Computed values

HfSiCSn (P3m1, trigonal) by LDA → calculated band gap 0.00 eV
Sn3CSi (R3m) by vdW-DF-cx → volume 23.6 Å³ per atom
In2Zn3Si3N8 (Pm, monoclinic), -1% uniaxial strain along [100] by LDA → calculated band gap 0.79 eV
Mg2HgSeTe2 (I-4m2, tetragonal), on the lattice of HgCd2SeTe2 by HSE03 → calculated band gap 1.14 eV
zinc-blende InP, +3% biaxial strain in the (001) plane, other dimensions held by PBEsol0 → calculated smallest direct gap 1.465 eV; vs experimental value: unstrained InP (F-43m): band gap = 1.35 eV (300 K)
ZrTiPTe2, 2D slab, +4.8% uniaxial strain in its plane, at right angles to a shortest lattice vector by rSCAN → density of states within about 0.2 eV of the Fermi level 0.405 states/eV per atom
SnNiCuPd (Pmm2, orthorhombic) by PBEsol → lattice constant a 4.363 Å, lattice constant b 5.430 Å, lattice constant c 4.740 Å, density 10.27 g/cm³, mean distance to the nearest neighbour 2.655 Å
FeNi3 (Pmmn, orthorhombic) by PBE → magnetic moment 1.16 μB per atom; vs experimental value: Fe0.25Ni0.75 (Pm-3m): saturation moment per atom = 1.22 μB (single crystal, 300 K, atomically ordered, volume magnetization)